bare Cu(111), reaction [C5H7O2]* + Zr(NMe2)4 → NMe2* + [C5H7O2]Zr(NMe2)3* (Zr(NMe2)4 = tetrakis(dimethylamido)zirconium) at a full inhibitor layer of acetylacetone (enol) (bound by Hacac → C5H7O2* + ½ H2; 2.7 per nm²), less one molecule per cell,, 1.48 nm² cell; optB88-vdW//r2SCAN+rVV10 (remark: not checked against measurements; from a constrained structure, not a true saddle); TS energy relative to separated reactants: -1.59 eV
clean Ru(0001) surface, reaction Hf(NMe2)4 → C8H23HfN4* + H* (by C-H scission; Hf(NMe2)4 = tetrakis(dimethylamido)hafnium) at a full inhibitor layer of bis(dimethylamino)dimethylsilane (bound by SiMe2(NMe2)2 → SiC6H17N2* + ½ H2; 1.9 per nm²), slab cell with a surface area of 1.57 nm²; optB88-vdW//r2SCAN+rVV10 (remark: not checked against measurements; the inhibitors move aside, over an unknown barrier); TS energy relative to separated reactants: 0.54 eV; ETS − EIS, with the adsorbed state as initial state (IS): 1.43 eV; shift of the transition-state energy by the inhibitor, inhibited less uninhibited surface, each at its best site: 3.27 eV; adsorbed-product state energy with respect to the isolated reactants: -0.11 eV
amorphous Ta2O5 with 4.7 OH per nm², reaction [C6H6N]* + MoCl5 → Cl* + [C6H6N]MoCl4 at a full inhibitor layer of aniline (bound by aniline + OH* → C6H6N* + H2O; 3.9 per nm²), less one molecule per cell,, 1.27 nm² cell; optB88-vdW//r2SCAN+rVV10 (remark: not checked against measurements; an unconfirmed saddle; one patch of a glass that a learned potential made; the slab has a lower form); TS energy relative to separated reactants: -0.47 eV
amorphous Al2O3 with 7.2 OH per nm², reaction Mo(CO)6 → Mo(CO)5* + CO at a full inhibitor layer of trichloro(propyl)silane (bound by Si(nPr)Cl3 + H* → SiC3H7Cl2* + HCl; 2.7 per nm²), 1.11 nm² cell; ωB97M-V//r2SCAN+rVV10 (remark: not checked against measurements; a higher saddle may lie on the way; one patch of a glass that a learned potential made; the slab has a lower form); TS energy relative to separated reactants: 2.65 eV; ETS − EIS, with the adsorbed state as initial state (IS): 3.45 eV